We ran PBE on Ti₃Co₂Ni₂Si₅ (Pmm2) ((001) plane strained biaxially by +1%) and found that its near-Fermi-level density of states (DOS, window half-width ≈ 0.4 eV) is 0.419 states/eV per atom, its total energy per atom referenced to zero strain is 2.293 meV/atom and its mean in-plane stress σ∥ (positive = tensile) is 2.482 GPa. When HfZrTiN₃ (C2/m) is calculated with r2SCAN, the near-Fermi-level density of states (DOS, window half-width ≈ 0.4 eV) is 0.372 states/eV per atom and the energy relative to the Imm2 ordering is 2.219 meV/atom. When CuInSnO₄ (Pmc2₁) is calculated with PBE (remark: doubtful), the near-Fermi-level density of states (DOS, window half-width ≈ 0.4 eV) is 0.149 states/eV per atom. When neodymium antimonide (NdSb) (I4/mmm) is calculated with PBEsol, the near-Fermi-level density of states (DOS, window half-width ≈ 0.4 eV) is 2.777 states/eV per atom and the largest atomic spin magnetic moment is 3.004 Bohr magnetons. As measured, NdSb (phase not stated) has an ordered moment of 2.99 μB (for Nd, 4.2 K). When MnFeGa₄O₈ (F-43m) (P = 9 GPa) is calculated with LDA (remark: doubtful), the near-Fermi-level density of states (DOS, window half-width ≈ 0.4 eV) is 1.109 states/eV per atom. We ran LDA on TiRuO₄ (P2₁/c) ((010) plane strained biaxially by +1%) and found that its near-Fermi-level density of states (DOS, window half-width ≈ 0.4 eV) is 0.690 states/eV per atom and its largest atomic spin magnetic moment is 0.003 Bohr magnetons. When CoWP (Pnma) (biaxially strained by +3% in the (001) plane, cell otherwise fixed) is calculated with WC, the near-Fermi-level density of states (DOS, window half-width ≈ 0.4 eV) is 0.638 states/eV per atom, the total energy per atom referenced to zero strain is 40.04 meV/atom and the mean in-plane stress σ∥ (positive = tensile) is 16.43 GPa. When CdPbAs₂ (Aem2) is calculated with r2SCAN, the near-Fermi-level density of states (DOS, window half-width ≈ 0.4 eV) is 0.134 states/eV per atom.